Rh in Fm-3m, H migration by the interstitial mechanism, no tunneling, under 1 bar of H2, as if the solution stayed dilute and no compound formed by RPBE + harmonic transition-state theory on rescaled r2SCAN geometries and vibrations (remark: the same calculation in r2SCAN missed its lab check on activation energies) => log₁₀[Φ/(atoms m⁻¹ s⁻¹)] at 100 °C 9.2, log₁₀[Φ/(atoms m⁻¹ s⁻¹)] at 400 °C 13.8, log₁₀[Φ/(atoms m⁻¹ s⁻¹)] at 800 °C 15.9
RuAl in Pm-3m, O migration by the interstitial mechanism, under 1 bar of O2, as if the solution stayed dilute and no compound formed by RPBE + harmonic transition-state theory on rescaled r2SCAN geometries and vibrations (remark: not checked against measurements) => log₁₀[Φ/(atoms m⁻¹ s⁻¹)] at 400 °C 9.7, log₁₀[Φ/(atoms m⁻¹ s⁻¹)] at 800 °C 12.9
Pt in Fm-3m, interstitial O (O_{i}) diffusion, exposed to O2 at 1 bar, extrapolated from infinite dilution, ignoring compound formation by r2SCAN + harmonic transition-state theory (remark: this method missed its lab check on diffusivities; run without spin, though r2SCAN would give the crystal moments) => log₁₀[Φ/(atoms m⁻¹ s⁻¹)] at 100 °C -24.0, log₁₀[Φ/(atoms m⁻¹ s⁻¹)] at 400 °C -5.1, log₁₀[Φ/(atoms m⁻¹ s⁻¹)] at 800 °C 3.7
TiC in Fm-3m, interstitial B (B_{i}) diffusion, p(B2H6) = p(H2) = 1 bar, assuming a dilute solution and no compound formation by RPBE + harmonic transition-state theory on rescaled r2SCAN geometries and vibrations (remark: not checked against measurements) => log₁₀[Φ/(atoms m⁻¹ s⁻¹)] at 100 °C -13.3, log₁₀[Φ/(atoms m⁻¹ s⁻¹)] at 400 °C 5.0, log₁₀[Φ/(atoms m⁻¹ s⁻¹)] at 800 °C 13.5